Simulation summary

formula	symmetry	method	calculated excess of a free layer's least direct gap over its band gap [eV]	depth of a free layer's highest filled level below the vacuum's [eV]	step in the vacuum level across a free layer [eV]	calculated excess of a free layer's band gap over the crystal's [eV]	net moment of a free layer [μB per nm²]
rhenium sulfide selenide	C2/c, no. 15	vdW-DF-cx	0.03	5.37	0.00	0.15	0
TiSnGe2Se6	R3	r²SCAN+rVV10	0.13	5.41	0.00	0.10	0
titanium disulfide	R-3m, no. 166	r²SCAN+D4	0.32	6.08	0.00	0.18	0
HfSeS	P3m1	r²SCAN+D4	0.77	6.13	0.06	0.13	0